Simulation summary

According to r2SCAN meta-GGA, hexagonal LiZnGe (No. 187) (r2SCAN structure) has an areal ballistic conductance for transport normal to the (0001) plane of 0.202 ×10¹⁵ S/m², an areal ballistic conductance for transport normal to the (10-10) plane of 0.345 ×10¹⁵ S/m², an areal ballistic conductance for transport normal to the (11-20) plane of 0.338 ×10¹⁵ S/m² and an areal ballistic conductance for transport normal to the (10-11) plane of 0.327 ×10¹⁵ S/m².

At the GGA-PBEsol level, randomly distributed substitutional Si on Mo sites in tetragonal moly disilicide (MoSi2) (No. 139) (3.2 per 100 lattice sites, or 10% of the Mo sites) shows a minimum interatomic distance r_min for Mo-Mo pairs of 3.10 Å, a minimum Mo–Si nearest-neighbor distance of 2.49 Å and a minimum interatomic distance r_min for Si-Si pairs of 2.36 Å.